Calculated properties

chalcopyrite MgSiN2, Si(N)⁰, 32-atom cell, from the pure elements
functional: MACE-MPA-0 (machine-learned potential)
E_f: 6.95 eV

rhombohedral ordered ZnS0.5Se0.5 in R3m, no. 160, V(Zn)⁰ (next to 3 S and 1 Se), 28-atom cell, from the pure elements
functional: DFT-PBEsol
E_f: 3.58 eV

tetragonal ordered Sn0.0625Ge0.0625Si0.875 in P-42m, no. 111, Ge(i)⁰, 32-atom cell, from the pure elements
functional: DFT (LDA)
remark: doubtful: it includes the strain energy of another functional's geometry
E_f: 2.95 eV

GeSi2O6 in C2, neutral Li interstitial, 36-atom cell, from the pure elements
functional: DFT-r2SCAN
E_f: 0.32 eV

alpha-Ge3N4, O(i)⁰, 28-atom cell, N-rich
functional: DFT-PBE
remark: doubtful: it includes the strain energy of another functional's geometry
E_f: 1.21 eV

orthorhombic HfSnO4 in Cmmm, no. 65, Hf(Sn)⁰, 24-atom cell, from the pure elements
functional: MACE-MPA-0+D3(BJ) (machine-learned potential)
E_f: -5.40 eV

monoclinic RuPtGeSi in P21, no. 4, V(Ru)⁰, 32-atom cell, from the pure elements
functional: DFT-PBE
E_f: 0.95 eV

monoclinic ordered MoS0.5Se0.5Te in Cm, no. 8, V(S)⁰ (site 2 of 2), 24-atom cell, from the pure elements
functional: DFT-r2SCAN
remark: doubtful: it includes the strain energy of another functional's geometry
E_f: 3.51 eV

monoclinic ordered Si0.75Ge0.25O2 in C2, no. 5, V(Si)⁰ (site 2 of 2), 24-atom cell, from the pure elements
functional: MACE-MPA-0 (machine-learned potential)
E_f: 16.01 eV

wurtzite H4NF, V(F)⁰, 36-atom cell, from the pure elements
functional: DFT-PBE
E_f: 5.97 eV

TaNbN2 in Amm2, neutral Nb-on-Ta antisite, under +3% of biaxial strain in the (11-20) plane, 32-atom cell, from the pure elements
functional: DFT-PBE
E_f: -0.15 eV

trigonal TiSn2Se6 in P-3m1, no. 164, Li(i)⁰, 36-atom cell, from the pure elements
functional: PBE+D3(BJ)
E_f: -1.83 eV

hexagonal ordered GaTe0.5Se0.5 in P63mc, no. 186, V(Se)⁰, 32-atom cell, from the pure elements
functional: SevenNet-l3i5+D3(BJ) (machine-learned potential)
remark: doubtful
E_f: 2.41 eV

Ge in R-3m, neutral Ge interstitial, under +2% of biaxial strain in the (111) plane, 32-atom cell, from the pure elements
functional: optB86b-vdW
remark: doubtful: it includes the strain energy of another functional's geometry
E_f: 2.78 eV

orthorhombic ScPb2NbO6 in Amm2, no. 38, V(O)⁰ (next to 2 Sc), 30-atom cell, from the pure elements
functional: MACE-MPA-0+D3(BJ) (machine-learned potential)
E_f: 4.61 eV

monoclinic RbMg4ScAs4 in P2/m, no. 10, V(Mg)⁰ (7-fold site), 30-atom cell, from the pure elements
functional: DFT-PBEsol
E_f: 2.97 eV